[rev-vdW-DF2] the reaction IrCp(CO)2* → Ir(cyclo[CCHCHCHCH])(CO)2* + H* on Ir(211) precovered with 1.6 (Cp) per nm², 1.82 nm² cell: C-H distance in the transition state (breaking bond) = 1.57 Å, magnitude of the transition state's imaginary frequency (rigid slab) = 800 cm-1, net Bader charge on the adsorbate in the transition state = -0.42 e, zero-point correction to the forward barrier = -0.12 eV